Task: estimate the r2SCAN-D4//ωB97X-D3(BJ) result for F⁻ formation from gaseous GeF4(NH3) by electron-induced ion-pair dissociation, leaving GeF3(NH3)⁺ (remark: not checked against measurements).
Answer: thermochemical threshold E_th(0 K) 9.04 eV

Q: What does rev-vdW-DF2 give for an ordered monolayer of the amine C10H6F17N (R-NH2 → RNH2*, R = 1H,1H,2H,2H-perfluorodecyl) on bare Mo(110) substrate (2.86 molecules per nm², 1 per cell) (remark: this kind of calculation missed its lab check; such changes were mostly too negative)?
A: The work function shift relative to the uncoated surface is -1.17 eV.

Q: What does RPA@PBEsol//r2SCAN+rVV10 give for WF6 adsorbed on α-cristobalite SiO2(101) with 2.4 OSiMe3 and 2.4 OH per nm² (coverage 0.61 per nm², intact) (remark: not checked against measurements; one of several forms of this termination)?
A: The adsorption energy (negative if bound) is -0.20 eV.

Q: What does transition-state theory on HSE06-D3(BJ)//r2SCAN+rVV10 give for the reaction O-H* + HfCl4 → O-HfCl3* + HCl at a full inhibitor layer of butanethiol (bound by BuSH + OH* → C4H9S* + H2O; 3.0 per nm²), less one molecule per cell, on hydroxylated m-ZrO2(-111) with 4.5 bridging OH/nm² (1.33 nm² cell, gas at 10 Pa) (remark: not checked against measurements; from a constrained structure, not a true saddle; the products lie above the transition state; with estimated vibrations)?
A: The log₁₀ of the net reaction rate per surface site (s⁻¹) at 150 °C, side reactions ignored is 0.8, the log₁₀ of the net reaction rate per surface site (s⁻¹) at 250 °C, side reactions ignored is 3.5 and the log₁₀ of the net reaction rate per surface site (s⁻¹) at 350 °C, side reactions ignored is 4.1.

Q: What does ωB97M-V//ωB97X-D3(BJ) give for gaseous Co(allyl)(CO) (name: (allyl)(carbonyl)cobalt)?
A: The Co 3d component of the MO hosting the attached electron after geometry relaxation of the anion is 95 % and the rms radius of the added electron's orbital at the anion equilibrium geometry is 0.8 Å.

Q: What does PBEsol (partly with r2SCAN force constants) + T-matrix and Boltzmann transport give for a manganese atom occupying a silicon lattice site in 4H-carborundum [P63mc] (4H polytype, quasi-cubic (k) Si site, charge -2, 5 unpaired electrons, no free-carrier scattering, 1e20 defects/cm³, 300 K, relaxation-time approximation) (remark: the same calculation in r2SCAN missed its lab check on dopants that give free carriers; the defect's scattering is probably a little low; leaves out scattering by the defect's spin or reorientation)?
A: The phonon frequency at 50% thermal conductivity accumulation is 2.6 THz and the phonon MFP Λ at κ_cum/κ_L = 50% is 1200 nm.

Task: estimate the HSE06 ΔSCF result for an added N atom (bonded to 2 O at 1.40 Å and 1 Hf at 2.05 Å; 0.8 Å into the amorphous In2O3 from the interface) at an O vacancy with added NH (charge +4; 1.3 Å into the amorphous In2O3 from the interface) in a stack of amorphous HfO2 on amorphous In2O3 (remark: atoms' shifts narrowly missed their lab check; one small model of the interface; includes a wider rearrangement of the stack; atoms move off their sites; the passivant doesn't stay bonded at the defect).
Answer: E_B(N 1s) with respect to the VBM of a-In2O3, calibrated with a single experimental peak 398.34 eV

Task: estimate the rev-vdW-DF2 result for Ru(CH3)Cl3 adsorbed on Ru(0001) (remark: this method missed its lab check).
Answer: formation energy relative to Ru(s), CH4(g), HCl(g) and H2(g) -2.64 eV